Q: What does r2SCAN meta-GGA give for Ba6Au3O (Cmc21)?
A: The dNN(Ba–O) is 2.50 Å and the dNN(Ba–Au) is 3.26 Å.

Task: estimate the r2SCAN meta-GGA result for Ba4HgIn (P4/mmm).
Answer: dNN(Ba–Hg) 3.58 Å and dNN(Ba–In) 3.63 Å

Task: estimate the r2SCAN meta-GGA result for Ni3Pt2Ti3 (Pmmm).
Answer: dNN(Ti–Ni) 2.58 Å and dNN(Ni–Pt) 2.63 Å

Task: estimate the r2SCAN meta-GGA result for AsGe2Ru3Sc3 (P-62m).
Answer: dNN(Ru–As) 2.46 Å, dNN(Ru–Ge) 2.64 Å and dNN(Sc–Ge) 2.75 Å

Q: What does r2SCAN meta-GGA give for C4Ni13Y4 (Cmmm)?
A: The NN C–C separation is 1.36 Å, the dNN(Ni–C) is 1.86 Å, the NN Ni–Ni separation is 2.39 Å and the dNN(Y–Ni) is 2.63 Å.

Task: estimate the r²SCAN+rVV10 result for K2SrPaSe4 (P2/m).
Answer: dNN(Pa–Se) 2.84 Å, dNN(Sr–Se) 3.07 Å and dNN(K–Se) 3.23 Å

Q: What does r2SCAN meta-GGA give for Heusler Co2SiV?
A: The dNN(Co–Si) is 2.44 Å and the dNN(Co–V) is 2.44 Å.

Task: estimate the r2SCAN meta-GGA result for Ge3La2Zn2 (Cmcm).
Answer: dNN(Zn–Ge) 2.51 Å, dNN(La–Zn) 3.16 Å and dNN(La–Ge) 3.18 Å

Task: estimate the r2SCAN meta-GGA result for B2Er5F9O6 (C2/c).
Answer: dNN(B–O) 1.36 Å and dNN(Er–F) 2.18 Å

Q: What does r²SCAN+rVV10 give for CrMoS4 (P-6m2)?
A: The dNN(Cr–S) is 2.32 Å and the dNN(Mo–S) is 2.40 Å.

Q: What does r2SCAN meta-GGA give for ordered FeSe1.5S0.5 (Pm)?
A: The dNN(Fe–S) is 2.26 Å and the dNN(Fe–Se) is 2.33 Å.

Q: What does r2SCAN meta-GGA give for GeO5RbSb (Pna21)?
A: The dNN(Ge–O) is 1.74 Å, the dNN(Sb–O) is 1.96 Å and the dNN(Rb–O) is 2.76 Å.